First-principles data

[hybrid DFT (HSE06)] AlGaSb2O8 in Cm, No. 8: GaSbO4–AlSbO4 mixing energy (C2/m endmembers as reference) = 4.503 meV/atom